Compound  Space group  System  Method  Result
YCu4 (001) surface  I4/mmm  6.7 Å film  DFT-r2SCAN  workfunction 3.51 eV
Zr3Pd12In  P4/mmm  neutral missing Zr atom (v_Zr) (site 1 of 2), 32-atom cell  optB88-vdW  average DOS within approximately ±0.4 eV of the Fermi level 0.572 states/eV per atom